formula, case, method, remark, lower bound on log10 of the ratio of the uptake rate on bare Ge to that on SiO2 at 500 °C
adsorbate-free Ge(100) with dimers buckled in a p(2×2) pattern relative to a-SiO2 (OH coverage 4.1 nm⁻²), "initial uptake of SiHCl3 with no inhibitor, precursor partial pressure 10 Pa", transition-state theory on rev-vdW-DF2//r2SCAN+rVV10 (no better than guessing on published processes), "this method missed its lab check on sticking probabilities; first steps on ideal surfaces, not a film's selectivity; one patch of a glass that a learned potential made; the limits are for a further step that takes 1 s or no time; the slab has a lower form; this approach missed its lab check on selectivity; uptake on SiO2 may be too low", -0.1